Simulation summary

Calculations on O substituting for S in Ag2Al2STe3 (space group C2) (1 in 4) with DFT (r2SCAN) yield a substitution energy of -1.84 eV.